First-principles data

GaN, B–Sc complex (B$_{\mathrm{Ga}}$–Sc$_{\mathrm{Ga}}$), charge 0, Cs symmetry, local vibrational mode: the 3rd highest of 6, mostly of atoms other than the defect's B, in a phonon gap
functional: r2SCAN
share of the mode's kinetic energy (on an N 1.75 Å from the defect's B): 0.41
share of the mode's kinetic energy (on an N 1.65 Å from the defect's B): 0.15
share of the mode's kinetic energy (on an N 1.64 Å from the defect's B): 0.15
share of the mode's kinetic energy (on the defect's B): 0.07
share of the mode's kinetic energy (on a nearby Sc): 0.03
share of the mode's kinetic energy (on an N 1.61 Å from the defect's B): 0.02